Simulation summary

compound; symmetry; case; functional; remark; result; experiment
AgCuIn; I4mm, #107; biaxially strained by -3% in the (100) plane; DFT-r2SCAN; -; V/N 16.8 Å³ per atom; -
ScZrSnN; P3̄m1, #164; with the lattice vectors of ScTiSnN; DFT-PBEsol; -; bulk resistivity at room temperature 14.1 μΩ·cm; -
CrB-type VB; Cmcm; +2.4% biaxial strain in the (100) plane; DFT-r2SCAN; -; lowest zone-center optical phonon frequency (negative if imaginary) 272.2 1/cm; -
Hf₂Nb₂VN₅; P3m1, #156; -; MS-PBEl; -; formation enthalpy -1.11 eV per atom; -
BeHgZn₂S₄; R3m, #160; uniaxial strain ∥ [11̄00]: +1.5%, transverse dimensions constant; DFT-PBEsol; without LO-TO splitting; highest-frequency Γ mode without LO–TO splitting 585 1/cm; -
TaIrCu₄; F4̄3m, #216; -; DFT-PBEsol; -; bulk modulus K 238 GPa; -
MgSnCl₆; R3̄, #148; -; DFT-r2SCAN; without LO-TO splitting; highest-frequency Γ mode without LO–TO splitting 312 1/cm; -
PbSiTeO₆; P312, #149; -; DFT-PBEsol; -; formation enthalpy -1.70 eV per atom; -
ordered Cd₀.₁₂₅Zn₀.₈₇₅Se₀.₂₅Te₀.₇₅; Pmm2, #25; biaxially strained by -0.8% in the (010) plane; GLLB-SC; -; theoretical min. direct gap 1.596 eV; -
AlB₅Sb₅As; Pm, #6; -; DFT-PBEsol; -; average electron effective mass 0.34 mₑ; -
NaKBr2; Fm-3m; -; DFT (LDA); -; theoretical min. direct gap 3.898 eV; -
Pd₅Cu; P4/mmm, #123; -; OFR2; -; V/N 14.1 Å³ per atom; -
Co₂NiGe₂; R3m, #160; at 8 GPa; WC; -; N(E) within ~0.2 eV of E_F 0.479 states/eV per atom; -
SrGaAlSe₄; P4/nbm, #125; -; Hartree-Fock; without LO-TO splitting; highest-frequency Γ mode without LO–TO splitting 426 1/cm; -
WGe₂; I4/mmm, #139; -0.75% [100] uniaxial strain; DFT-r2SCAN; -; "unit cell dimension c 8.191 angstrom; ρ 12.15 g/cc; average nearest-neighbor distance 2.671 angstrom; minimum first-shell coordination distance d_min of Ge 2.659 angstrom; first-shell Ge bond distance (max.) 2.766 angstrom; mean transverse strain ε_trans 0.175 %"; "WGe2 (β, MoSi2 type, I4/mmm): a = 3.32, c = 8.192 Å (synthesised at high pressure); unstrained WGe2 (MoSi2 type, I4/mmm): density 12.1 g/cm³ (X-ray density, Ge-rich limit of homogeneity range, X-ray powder diffraction)"
SrVF₆; R3̄m, #166; with the lattice vectors of BaVF₆; DFT-r2SCAN; -; "average nearest-neighbor distance 1.970 angstrom; mean Sr-site bond distance (CN = 12) 2.827 angstrom"; -
YNbSi; P4/nmm; -; DFT (LDA); -; V/N 19.7 Å³ per atom; -
LaIrP; I4₁md, #109; -; DFT-r2SCAN; -; formation enthalpy -1.32 eV per atom; -
Pb₃ZnSTe₃; R3m, #160; -; r²SCAN0; -; theoretical min. direct gap 2.451 eV; -
SrLaF₅; C2/c, #15; -; BEEF-vdW; -; theoretical band gap 6.09 eV; -
Rb2CrF4; I4/mmm; -; DFT-HSE06; without LO-TO splitting; highest-frequency Γ mode without LO–TO splitting 437 1/cm; -
Pt4NbW3; I4/mmm; -; DFT-PBEsol; -; lowest zone-center optical phonon frequency (negative if imaginary) 72.83 1/cm; -
Sn₅Te; C2/m, #12; -; r²SCAN+SOC; doubtful: it includes the strain energy of another functional's geometry; formation enthalpy 0.20 eV per atom; -
K2CaCdSb2; P-4m2; +2.4% uniaxial strain along [100], other dimensions held; PET-MAD-S 1.6 (machine-learned potential); without LO-TO splitting; highest-frequency Γ mode without LO–TO splitting 203 1/cm; -